Simulation summary

DFT-r2SCAN predicts that Zr₃Ti₂Zn(110) surface (P4/mmm) (4.3 Å film) has a mean nearest-neighbour (NN) spacing of 2.779 Å, a distance between the top and bottom atomic planes of the slab of 2.168 Å and a shortest interatomic distance of 2.752 Å.
PET-OMat-S (machine-learned potential) predicts that the (11-20) surface of RbAuTe (P63/mmc) (9.4 Å film) has an E_surf of 0.12 J m⁻².
DFT-PBEsol predicts that Co₃Cu (P4/mmm) has a lattice constant a of 2.466 Å, a cell length c of 7.018 Å, a calculated density of 9.356 g/cm3, a mean nearest-neighbour (NN) spacing of 2.440 Å and a shortest interatomic distance of 2.432 Å.
DFT-PBEsol gives Hf₃Cu(110) surface (P4/mmm) (8.8 Å film) a work function φ of 4.08 eV.
r2SCAN+D3(BJ) gives a sheet of VSnSe4 (C2/m) (2 layers) a work function φ of 5.79 eV.
DFT (LDA) gives the (10-10) surface of Li3YAs2 (P-3m1) (10.9 Å film) (remark: doubtful: it includes the strain energy of another functional's geometry) an E_surf of 1.31 J m⁻².
DFT-HSE06 predicts that the (111) surface of Fe3As (Pm-3m) (4.1 Å film) has a density of electronic states g(E) within roughly 0.2 eV on either side of the Fermi level of 0.257 states/eV per atom and a largest atomic spin magnetic moment of 3.171 Bohr magnetons.
HSEsol predicts that rhombohedral HoOF has a magnetization M of 1.33 μB/atom.
DFT-r2SCAN gives ruthenium-site gold (Au_Ru) in Nb₆RuIn (Pm3̄) (1 in 4) a substitution energy E_sub of 0.48 eV.
DFT-r2SCAN gives ruthenium-site manganese (Mn_Ru) in RuI₃ (P6₃/mcm) (1 in 6) a spin polarization ratio near the Fermi energy of 37.52 %, a net spin magnetic moment per cell of 1.115 Bohr magnetons and a largest atomic spin magnetic moment of 4.244 Bohr magnetons.
r2SCAN-L predicts that Cu₂CdSiS₃Se (Cm) (remark: doubtful: it includes the strain energy of another functional's geometry) has a ΔH_f of -0.56 eV atom⁻¹.
HSEsol gives Pd₃AsSe(100) surface (C2/m) (15.3 Å film) a calculated E_g of 0.00 eV.
RPA@r2SCAN predicts that HfZrN₂O (I4mm) has an excess enthalpy over a mechanical mixture of I4/mmm Zr₂N₂O and I4/mmm Hf₂N₂O of 0.437 meV atom⁻¹.
DFT-r2SCAN gives Ta₃W₂Mo(110) surface (P4/mmm) (6.8 Å film) a mean nearest-neighbour (NN) spacing of 2.761 Å, a distance between the top and bottom atomic planes of the slab of 4.530 Å and a shortest interatomic distance of 2.754 Å.
TM predicts that MnNiSn(112̄0) surface (P6₃/mmc) (8.6 Å film) has a magnetization M of 1.35 μB/atom.
HSE06+D3 predicts that a 2D slab of HfS₂ (R3̄m) (4 layers) has an electron affinity χ of 5.03 eV.
DFT-PBEsol predicts that gallium-site silicon (Si_Ga) (5-fold site) in Ga₂O₃ (R3m) (1 in 14) (remark: doubtful) has a substitution energy E_sub of -1.17 eV.
DFT-HSE06 gives the (110) surface of Ag7Cu (P4/mmm) (10.1 Å film) a work function φ of 4.08 eV.
DFT-PBEsol predicts that nickel-site iron (Fe_Ni) in Sc₃PdNi₂ (P4/mmm) (1 in 8) has a density of electronic states g(E) within roughly 0.4 eV on either side of the Fermi level of 0.673 states/eV per atom.
DFT-r2SCAN predicts that W₂AlGaSe₈ (Cm) has a calculated density of 6.932 g/cm3, a mean nearest-neighbour (NN) spacing of 2.455 Å, a lattice constant a of 11.49 Å, a unit cell dimension b of 7.108 Å, a cell length c of 6.491 Å and a conventional-cell β of 97.91 degrees.
DFT-HSE06 predicts that ZrIr(001) surface (Cmcm) (4.3 Å film) has a work function φ of 3.88 eV.
DFT-PBEsol predicts that TiPt2Al4 (R-3m) has a ΔH_f of -0.86 eV atom⁻¹.
DFT-HSE06 gives Sr₃In₂P₄ (Pnnm) a cell volume per atom of 27.0 Å³/atom.
DFT-r2SCAN gives a neutral Ir vacancy in CaNb2Ir2 (I4/mmm) (25-atom cell) an average nearest-neighbor outward relaxation at the defect site of -0.145 Å and a largest displacement magnitude among host-lattice atoms of 0.166 Å.